Calculated properties

## GeSi4C2 (space group Cm), Al substituting for Si (site 5 of 8), 1 in 24
DFT (PBEsol) results
substitution energy: 0.56 eV

## Sn<sub>2</sub>CuNi (space group P-3m1), aluminum substituting for tin, 1 in every 18 substituted
r²SCAN+SOC results
remark: doubtful: it includes the strain energy of another functional's geometry
substitution energy: -0.03 eV

## α-MoNiO<sub>4</sub>, zirconium substituting for molybdenum (site 2 of 2), 1 in every 4 substituted
BEEF-vdW results
remark: doubtful: it includes the strain energy of another functional's geometry
substitution energy: -0.89 eV

## CsK3Mg2Pb2 (space group Pm), Na substituting for Mg, 1 in 8
DFT (PBEsol) results
substitution energy: 0.34 eV

## Ga4Al2P3Sb3 (space group P3m1), Sn substituting for Ga (site 4 of 4), 1 in 12
DFT (PBEsol) results
remark: doubtful
substitution energy: 0.79 eV

## tetragonal BaO<sub>2</sub> (space group I4/mmm), silicon substituting for oxygen, 1 in every 16 substituted
DFT (PBEsol) results
substitution energy: 4.16 eV

## Ru<sub>7</sub>Sc<sub>4</sub>Ge<sub>6</sub> (space group Im-3m), bismuth substituting for germanium, 1 in every 12 substituted
DFT (PBEsol) results
substitution energy: 1.43 eV

## ZnNiAs (space group F-43m), magnesium substituting for zinc, 1 in every 8 substituted
MACE-MPA-0 (machine-learned potential) results
substitution energy: -0.54 eV

## AgCsO (space group I4/mmm), lead substituting for silver, 1 in every 12 substituted
HSE06 hybrid DFT results
substitution energy: 0.45 eV

## ordered SnS<sub>0.5</sub>Se<sub>0.5</sub> (space group R3m), gallium substituting for tin (next to 3 S), 1 in every 14 substituted
HSE06 hybrid DFT results
remark: doubtful: it includes the strain energy of another functional's geometry
substitution energy: 0.21 eV

## Ti2Ta (space group P21/m), Nb substituting for Ti (site 1 of 8), 1 in 32
r2SCAN meta-GGA results
substitution energy: -0.03 eV

## CaSr<sub>2</sub>P<sub>2</sub>O<sub>8</sub> (space group R-3m), arsenic substituting for phosphorus, 1 in every 8 substituted
r2SCAN meta-GGA results
remark: doubtful
substitution energy: 4.29 eV

## CuIr<sub>2</sub>Ta (space group P4/mmm), hafnium substituting for tantalum, 1 in every 8 substituted
PET-MAD-S 1.6 (machine-learned potential) results
substitution energy: -1.07 eV

## Sc2AsSb (space group R-3m), Sn substituting for Sb, 1 in 7
HSE06 hybrid DFT results
remark: doubtful: it includes the strain energy of another functional's geometry
substitution energy: 1.44 eV

## ordered Hg<sub>0.5</sub>Zn<sub>0.5</sub>S (space group I-42d), gallium substituting for zinc, 1 in every 8 substituted
OFR2 results
remark: doubtful: it includes the strain energy of another functional's geometry
substitution energy: 0.80 eV

## C15 V<sub>2</sub>Ta, cadmium substituting for tantalum, 1 in every 8 substituted
r²SCAN+SOC results
substitution energy: 1.64 eV

## Ba3In5 (space group P63/mmc), Pb substituting for In (3-fold site), 1 in 20
MACE-MPA-0 (machine-learned potential) results
substitution energy: -0.15 eV

## Al<sub>5</sub>Cu<sub>2</sub>Co<sub>2</sub>Ir (space group C2/m), gallium substituting for aluminum (next to 3 Al, 3 Co, 3 Cu and 2 Ir), 1 in every 15 substituted
rVV10 results
remark: doubtful: it includes the strain energy of another functional's geometry
substitution energy: 0.56 eV

## stibnite Sb<sub>2</sub>S<sub>3</sub>, selenium substituting for sulfur (2-fold site), 1 in every 24 substituted
DFT-LDA results
remark: doubtful: it includes the strain energy of another functional's geometry
substitution energy: 0.44 eV

## Cu<sub>6</sub>Pd (space group R-3m), silver substituting for copper (site 3 of 3), 1 in every 24 substituted
r²SCAN+SOC results
remark: doubtful: it includes the strain energy of another functional's geometry
substitution energy: 0.28 eV

## TiSiC<sub>2</sub> (space group P6<sub>3</sub>mc), antimony substituting for silicon, 1 in every 8 substituted
r2SCAN meta-GGA results
remark: doubtful
substitution energy: 2.96 eV

## V<sub>7</sub>Ta<sub>3</sub>Ge<sub>6</sub> (space group P-62m), indium substituting for germanium (next to 2 Ge, 2 Ta and 7 V), 1 in every 12 substituted
r2SCAN meta-GGA results
substitution energy: 1.89 eV

## NbMo3S4Se4 (space group Pmm2), Sb substituting for Se (next to 3 Mo), 1 in 8
HSE06+D3(BJ) results
remark: doubtful: it includes the strain energy of another functional's geometry
substitution energy: 2.00 eV

## Ir<sub>7</sub>Mn<sub>4</sub>Ge<sub>6</sub> (space group Im-3m), silver substituting for iridium (6-fold site), 1 in every 14 substituted
MACE-MPA-0 (machine-learned potential) results
remark: not the ground state
substitution energy: 2.07 eV

## LuLiS<sub>2</sub> (space group R-3m), phosphorus substituting for sulfur, 1 in every 14 substituted
DFT (PBEsol) results
substitution energy: 3.23 eV

## Ir<sub>3</sub>RuCa<sub>2</sub>Si<sub>4</sub> (space group P-4m2), nickel substituting for ruthenium, 1 in every 4 substituted
DFT (PBEsol) results
substitution energy: 0.22 eV

## Ac<sub>2</sub>PH<sub>2</sub>Br (space group P-3m1), tellurium substituting for bromine, 1 in every 4 substituted
DFT (PBEsol) results
substitution energy: 1.86 eV

## InTi<sub>3</sub>N (space group Cmmm), arsenic substituting for nitrogen, 1 in every 6 substituted
HSE06 hybrid DFT results
substitution energy: 3.91 eV

## Hf4SiN2 (space group Cmcm), Al substituting for Si, 1 in 4
DFT (PBEsol) results
substitution energy: 1.18 eV

## chalcopyrite ZnSnP2 (space group I-42d), W substituting for Sn, 1 in 8
MACE-MPA-0 (machine-learned potential) results
substitution energy: 1.34 eV

## PdTeI (space group P4<sub>2</sub>/mmc), bromine substituting for tellurium, 1 in every 8 substituted
PET-OMat-S (machine-learned potential) results
substitution energy: 0.31 eV

## In<sub>2</sub>NP (space group P3m1), tellurium substituting for phosphorus (site 1 of 2), 1 in every 8 substituted
DFT-LDA results
remark: doubtful: it includes the strain energy of another functional's geometry
substitution energy: 0.46 eV